Computed values

Within B3LYP, InAlZnO$_4$ (R3m) is found to have a calculated energy gap of 3.96 eV. CaAl$_2$ZrO$_6$ (R3) was studied in B1WC, where its calculated energy gap equals 6.01 eV.